formula & case & theory & remark & ⁶⁹Ga isotropic hyperfine coupling [MHz] & Ga-69 dipolar hyperfine constant A$_{dip}$ (A∥ = A$_{iso}$ + 2A_dip) [MHz] \\
\hline
gallium nitride (GaN) & $\mathrm{Cd_{Ga}}$-$\mathrm{Al_{Ga}}$ pair, charge 0, spin 1/2, about Cs symmetry, nucleus: Ga with 4 N at 1.94 to 1.95 Å, 1.95 Å from the atom with the most spin & HSE06 & the isotropic part lacks core polarization & -86.6 & 1.82 \\
monoclinic Ga$_2$O$_3$ & $\mathrm{Li_{Ga}}$-$\mathrm{Li_{Ga}}$ pair, charge -1, spin 1/2, on the Ga site with 4 O at a mean 1.84 Å and the Ga site with 4 O at a mean 1.84 Å, about C2 symmetry, nucleus: Ga with 6 O at 1.92 to 2.11 Å, 4.46 Å from the atom with the most spin, mean of 2 alike & HSE06 & the isotropic part lacks core polarization & -1.93 & 0.15 \\